Computed values

Q: What does MACE-MPA-0 (machine-learned potential) give for hexagonal ordered Ta0.25Nb0.75N (space group P-6m2)?
A: The bulk elastic modulus is 347 GPa.